Calculations on trigonal ordered Mg0.5Cd0.5S0.5Se0.5 (P3m1) (uniaxial strain ε = +3.6% along [11-20]) with PBEsol+D3(BJ) yield a hole effective mass (harmonic mean over directions) of 0.462 m_e.
With revPBE, we obtain for rhombohedral AgFeC2O6 (R-3) (remark: not the ground state) a hole effective mass (harmonic mean over directions) of 2.360 m_e and a maximum site-projected spin moment of 4.050 Bohr magnetons.